Calculated properties

compound  symmetry  functional  remark  result
Fe5Pd  F-43m  DFT (r2SCAN)  -  largest atom-resolved magnetic moment 3.21 μB; saturation magnetic polarisation Js 2.17 T; abs((N_↑ − N_↓)/(N_↑ + N_↓)) at EF 66 %; energy of the lowest non-ferromagnetic order relative to the ferromagnetic state 122 meV per magnetic atom
BaCu2O3  P4_32_12  r²SCAN+U  -  largest atom-resolved magnetic moment 0.61 μB; saturation magnetic polarisation Js 0.00 T; energy of the lowest non-ferromagnetic order relative to the ferromagnetic state -49 meV per magnetic atom
YNiBO4  Pnma  r²SCAN+U  -  largest atom-resolved magnetic moment 1.68 μB; saturation magnetic polarisation Js 0.00 T; energy of the lowest non-ferromagnetic order relative to the ferromagnetic state -7 meV per magnetic atom
NiSi2Se5F  Pc  r²SCAN+rVV10  -  largest atom-resolved magnetic moment 1.04 μB; saturation magnetic polarisation Js 0.00 T; energy of the lowest non-ferromagnetic order relative to the ferromagnetic state -81 meV per magnetic atom
Na2Be2Ni7ScAl12O36  Pm  DFT (r2SCAN)  the magnetic order is undecided  largest atom-resolved magnetic moment 1.98 μB; saturation magnetic polarisation Js 0.06 T; energy of the lowest non-ferromagnetic order relative to the ferromagnetic state 0.0 meV per magnetic atom
Na2NiCoO4  P2/c  DFT (r2SCAN)  -  largest atom-resolved magnetic moment 0.90 μB; saturation magnetic polarisation Js 0.00 T; energy of the lowest non-ferromagnetic order relative to the ferromagnetic state -4 meV per magnetic atom
LiMnGe  P63/mmc  DFT (r2SCAN)  -  largest atom-resolved magnetic moment 3.87 μB; saturation magnetic polarisation Js 1.00 T; abs((N_↑ − N_↓)/(N_↑ + N_↓)) at EF 21 %; energy of the lowest non-ferromagnetic order relative to the ferromagnetic state 62.3 meV per magnetic atom
Mo2Mn4Zn3Ga2Al2B2  Cmmm  DFT (r2SCAN)  the magnetic order is undecided  largest atom-resolved magnetic moment 3.84 μB; saturation magnetic polarisation Js 0.00 T; abs((N_↑ − N_↓)/(N_↑ + N_↓)) at EF 0.00 %; energy of the lowest non-ferromagnetic order relative to the ferromagnetic state -8 meV per magnetic atom